Calculated properties

Compound	Space group	System	Method	Remark	Result
RhNiAl2	P4/mmm	(110) surface, 8.3 Å film	DFT (r2SCAN)	-	mean distance to the nearest neighbour 2.467 Å; distance between the film's outermost nuclei 6.357 Å; shortest distance between two atoms 2.392 Å
Pb2ZrTiO6	R3m	-	LDA+U	-	volume 13.0 Å³/atom
trigonal GaAlNP	P3m1	(11-20) surface, 7.0 Å film	PBE+D3(BJ)	-	electron affinity 3.79 eV
orthorhombic Ga2HfZrP4F2	Imm2	-	DFT-PBEsol	doubtful: the cell and its end members may not have kept one structure	energy of mixing from GaHfP2F and GaZrP2F in the P-6m2 structure 0.102 meV/atom